First-principles data

1. Ca3CdRu2Zn6 [#160]: vdW-DF-cx (remark: doubtful: it includes the strain energy of another functional's geometry) ΔH_mix relative to Ca2RuZn3 (R-3m) and Cd2RuZn3 (R-3m) -28.45 meV atom⁻¹
2. CaCdRuZn3 [#160]: PBEsol (remark: doubtful: the cell and its end members may not have kept one structure) ΔH_mix relative to Ca2RuZn3 (R-3m) and Cd2RuZn3 (R-3m) -74.33 meV atom⁻¹